When NH2 adsorbed on bare TiN(111), ending in Ti (coverage 1.08 per nm², intact) is calculated with vdW-DF2, the d_min(N_ads-Ti_surf) is 2.20 Å.